Calculated properties

| crystal | space group | case | method | remark | result |
|---|---|---|---|---|---|
| water-induced Si–Ge bond scission in aqueous Si(GeH3)(OH)2-GeH3 (a molecular model of SiGe) | - | +3 explicit H2O, pure H2O, associative | ωB97M-V/C-PCM//B3LYP-D4 | this method missed its lab check; the change with temperature is unreliable; ωB97M-V's barriers for Ge and SiGe are far above those from measured etch rates | log10 of the reaction rate per bond in 1/s from the Eyring equation for pure water at 80 °C 0.1; log10 of the reaction rate per bond in 1/s from the Eyring equation for pure water at 160 °C 0.9 |
| (111) face of bare nickel | - | ordered monolayer of the sulfonic acid C4H10O3S (R-SO3H → RSO3* + ½ H2, R = butyl), packing density 4.81 molecules/nm², 1 per supercell | BEEF-vdW on rev-vdW-DF2 geometries | not checked against measurements | reaction energy per molecule relative to the uncoated surface and gas-phase molecules (negative = favorable) -0.89 eV; WF of the uncoated surface 5.27 eV |
| loss of one H atom from adsorbed CH3CH2OH to the Ir(111) surface, leaving CH3CH2O* and H*, at a PF3 precoverage of 2.9 per nm² | - | periodic surface cell of 1.03 square nanometres | harmonic transition-state theory on r²SCAN+rVV10//rev-vdW-DF2 | the same calculation in rev-vdW-DF2 missed its lab check on clean surfaces' barriers | log10 of the rate constant of the forward reaction in s⁻¹ at 200 °C 6.7; log10 of the rate constant of the forward reaction in s⁻¹ at 300 °C 7.7; log10 of the rate constant of the forward reaction in s⁻¹ at 400 °C 8.4; log10 of the reverse rate constant in s⁻¹ at 300 °C, per site at unit coverages 8.5 |
| (001) superlattice composed of the perovskites SrTiO3 and SrHfO3 | - | alternating 3 and 1 cation layers, stress-free, SG Pc (No. 7), pseudocubic a ≤ b, single-domain, T = 0 K, clamped lattice | r²SCAN+rVV10 with PBEsol's Born charges and ε∞ | this method missed its lab check; functionals disagree on how polar it is; the cell is polar, so this may be a frozen ferroelectric's response; its symmetry isn't settled; omits the quantum motion that keeps real SrTiO3 non-polar | lowest principal static dielectric constant 66.9; middle eigenvalue of the static dielectric tensor 78.6; static dielectric constant εs (largest principal component) 163 |
| Pb adatom on Pt(111) | - | - | DFT-PBEsol | the same calculation in r2SCAN+rVV10 missed its lab check on barriers | Ea for hopping along the fast-diffusion direction 0.133 eV |
| zirconium monocarbide (ZrC) | Fm-3m, cubic | Co dopant on a Zr site (CoZr), chemical potentials bounded by the elemental phases or spontaneous vacancy formation, competing compounds not considered | optB86b-vdW on r²SCAN geometries | not checked against measurements | solution energy of Co under Zr-rich conditions, relative to bulk Co 4.82 eV; solution energy of Co under C-rich conditions, relative to bulk Co 3.63 eV |
| gas-phase ligand-exchange reaction Ti(CH3)Cl3 + SiH3N(CH3)2 → Ti(N(CH3)2)Cl3 + SiH3CH3 | - | - | CCSD(T)//ωB97X-D3(BJ) | not checked against measurements | enthalpy of reaction at 298 K -85.6 kJ/mol |
| reaction CoCp(CO)2* → CoCp(CO)* + CO* on Si-terminated CoSi2(111) precovered with 3.4 (Cp) per nm² | - | periodic surface cell of 1.49 square nanometres | harmonic transition-state theory on r²SCAN+rVV10//rev-vdW-DF2 | the same calculation in rev-vdW-DF2 missed its lab check on clean surfaces' barriers; the barrier may be far too high, as the path may not begin at the reactant's lowest pose; the layer rearranges into a higher form than its reference, and a lower one may exist; the search may have missed a lower arrangement of the layer; may be too fast, as any rise to the separated fragments isn't counted | log10 of the rate constant of the forward reaction in s⁻¹ at 200 °C 0.1; log10 of the rate constant of the forward reaction in s⁻¹ at 300 °C 1.9; log10 of the rate constant of the forward reaction in s⁻¹ at 400 °C 3.2; log10 γ (reaction probability per gas-phase collision with the surface, no blocking by the layer, 300 °C) -9.0 |
| Ni(CH2CHCH2)* → Ni(CH2CHCH)* + H* on Al/Ni-terminated NiAl(110) with 6.4 preadsorbed Al(CH3) per nm² | - | periodic surface cell of 0.94 square nanometres | harmonic transition-state theory on r²SCAN+rVV10//rev-vdW-DF2 | the same calculation in rev-vdW-DF2 missed its lab check on clean surfaces' barriers; the layer rearranges into a higher form than its reference, and a lower one may exist; an adsorbed state may be short-lived | log10 of the reverse rate constant in s⁻¹ at 300 °C, per site at unit coverages 10.1 |
| amorphous InGaZnO4 with 6.9 OH groups/nm² | - | surface Zn atom (bonded to 4 O; 2.6 Å below the adsorbate-free surface's top heavy atom) beside the adsorbed product of the step O-H* + O-AlEt2* → (O)2AlEt* + C2H6 (earlier: AlEt3 monomer binds at O-H and loses Et as C2H6), θ = 0.86 nm⁻² | HSE06 ΔSCF on r²SCAN+rVV10 geometries | its lab check passed, but had no case like this; one small patch, and a learned potential made the glass; the surface is metastable, as it has a lower form; the product may have lower forms | ΔEB(Zn 2p3/2) relative to the substrate line 0.11 eV |
| amorphous InGaZnO_x (In/Ga/Zn molar ratio 2/3/1) | - | Zn atom (bonded to 5 O; 3.35 Å from the defect) at an O vacancy with one H 6.0 Å away (charge -1; as H on metal; the missing O was bonded to 1 In and 2 Ga; the metals nearest to the vacant site are In at 2.0 Å, Zn at 2.3 Å, Ga at 2.5 Å, Ga at 3.0 Å and In at 3.1 Å) | LAK on r²SCAN geometries | such values missed their lab check; a learned potential made the glass; it may ionize in a larger cell; metals trap two of the electrons, and in HSE06 such forms are almost never as stable as charge +1 | zinc-67 quadrupolar coupling C_Q -10.8 MHz |
| alpha-cristobalite SiO2 (101) surface carrying 4.9 × 10¹⁴ single silanols/cm² | - | band of the O-H stretch of weakly hydrogen-bonded OH bonded to Si (the lower in wavenumber of 2 such; one mode per cell) at the reacting site after the step La-O-H* + HfCl4 → La-O-HfCl3* + HCl (earlier: LaCp3 binds at O-H and loses Cp as CpH, then H2O replaces the grafted group's Cp with OH, releasing CpH (twice)), slab model with a cell area of 1.6 nm² | r²SCAN+rVV10 | such values missed their lab check in r2SCAN+rVV10; the product may have lower forms | harmonic vibrational frequency 3690 cm-1; harmonic freq. (deuterated, H → D) 2687 cm-1 |
| solution-phase equilibrium [Fe(C2H4NO2)(H2O)4]⁺ ⇄ [Fe(C2H4NO2)(OH)(H2O)3] + H⁺ (solvent: water) | - | ligand, in any protonation state: glycinate | r²SCAN-D4/SMD//B3LYP-D4 with 12 explicit outer waters | the same calculation in ωB97M-V/SMD missed its lab check; the method's mean absolute error on like measurements is 2.6 log units | pK_a at 25 °C 3.0 |
| copper dialuminide (CuAl2) | I4/mcm, tetragonal | suspended (100)-oriented film, 1.1 nm in thickness,, 11 atomic layers, Al termination on both faces, as-cut d12 = 1.09 Å to the subsurface Al layer, ordered F overlayer on the top face, coverage 3.5 atoms nm⁻², T = 300 K, I ∥ [001], atomic-sphere projection | DFT-r2SCAN | partly reconstructed from the ideal cut | fraction of the ballistic conductance carried by layer 6 from the top (Cu) 15.5 %; fraction of the ballistic conductance carried by layer 7 from the top (Al) 6.1 %; fraction of the ballistic conductance carried by layer 8 from the top (Al) 6.2 %; fraction of the ballistic conductance carried by layer 9 from the top (Cu) 17.1 %; fraction of the ballistic conductance carried by layer 10 from the top (Al) 7.5 %; fraction of the ballistic conductance carried by layer 11 from the top (Al) 7.1 % |
| SiH3Cl(ads) → SiH2Cl(ads) + H(ads) on TaSi2(10-12) (Si termination, I precoverage 6.5 nm⁻²) | - | periodic surface cell of 1.53 square nanometres | rev-vdW-DF2 | this method missed its lab check on clean surfaces' barriers; the barrier may be far too high, as the path may not begin at the reactant's lowest pose; the surface itself rearranges; the layer rearranges into a higher form than its reference, and a lower one may exist; the search may have missed a lower arrangement of the layer; getting through the layer probably has a higher barrier | apparent activation barrier, referenced to the gas-phase reactant 0.71 eV |
| B-niobia | C2/c, monoclinic | interstitial Pt (Pt_i) | DD-RSH-CAM | this charge state isn't settled | Pt–O nearest-neighbour bond length for charge +6 1.92 Å; Pt–O nearest-neighbour bond length for charge +5 1.92 Å; Pt–O nearest-neighbour bond length for charge +4 1.94 Å; Pt–O nearest-neighbour bond length for charge +2 1.99 Å |
| a single Mg adatom on Si(111), with one F on each top Si atom | - | - | HSE06//r²SCAN+rVV10 | the same calculation in r2SCAN+rVV10 missed its lab check on barriers; the program warned about an electronic state; an idealized termination | Ea for hopping along the fast-diffusion direction 0.164 eV |
| 4H-silicon carbide | - | Mg–Mg complex (MgSi–MgSi), 4H crystal, complex on hexagonal (h) and cubic (k) silicon sites, Q = +1, electron spin 5/2, roughly Cs geometry | DFT-HSE06 | - | sum of C atomic spin populations 4.59 electrons; sum of Mg atomic spin populations 0.27 electrons; sum of Si atomic spin populations 0.14 electrons |
| NiCl2 on Ni/Si-terminated NiSi(111) with 2.6 preadsorbed H atoms/nm² | - | periodic surface cell of 1.16 square nanometres | rev-vdW-DF2 | the layer rearranges into a higher form than its reference, and a lower one may exist; it may split as it lands | q_ads (Bader) -1.05 e; adsorption-induced work function shift Δφ 0.21 eV; maximum harmonic vibrational wavenumber of the adsorbate 291 cm-1 |
| rhodium aluminide (RhAl) | Pm-3m, cubic | suspended (111)-oriented film, 0.43 nm in thickness,, atomic layers: 5, termination: Al on both faces | PBEsol + non-self-consistent spin-orbit coupling on rescaled r²SCAN geometries | - | electronic density of states at the Fermi energy, N(EF) 0.477 states/(eV atom) |
| amorphous In-Ga-Zn oxide (In:Ga:Zn = 2:1:3) | - | Ga atom (bonded to 5 O at 1.89 to 2.03 Å), defect-free, quenched sample 4 | DFT-r2SCAN | such values missed their lab check; a learned potential made the glass | ⁷¹Ga quadrupolar coupling constant C_Q 21.4 MHz; electric field gradient asymmetry parameter 0.84 |
| amorphous InGaZnO_x (In/Ga/Zn molar ratio 1/1/2) | - | O atom (bonded to 1 In and 2 Ga; 3.57 Å from the defect) at an O vacancy with one H 2.4 Å away (charge -1; as H on metal; the missing O was bonded to 1 In, 1 Ga and 2 Zn; the metals nearest to the vacant site are Zn at 1.5 Å, Zn at 1.6 Å, In at 2.0 Å, Ga at 3.0 Å and Ga at 3.6 Å) | LAK on r²SCAN geometries | such values missed their lab check; a learned potential made the glass; it may ionize in a larger cell; metals trap two of the electrons, and in HSE06 such forms are almost never as stable as charge +1; includes a lasting rearrangement of the glass | oxygen-17 quadrupolar coupling C_Q 3.70 MHz |
| rhombohedral LaAlO3 | R-3c | Hf on Al's site next to Sr on La's site, in its lowest form at each charge | DD-r²SCAN | rough, as the host's stress is far from linear; not checked against measurements | charge-state +2 relaxation volume, Fermi level pinned to the valence band edge 17.8 Å³; relaxation volume of the defect with charge +2, electron chemical potential at the CBM 15.1 Å³ |
| rutile GeO2 | P42/mnm | N on O's site next to N on O's site, charge -1, spin 1/2, about C1 symmetry, nucleus: N with 3 Ge at 1.90 to 1.92 Å, part of the defect and with the most spin | DD-PBE0 on HSE06 geometries | - | a_iso(¹⁴N) 32.5 MHz; nitrogen-14 anisotropic hyperfine parameter (A∥ − a)/2 40.4 MHz; e²Qq/h (¹⁴N) 3.51 MHz; Voronoi atomic spin population ρ 0.846 electrons |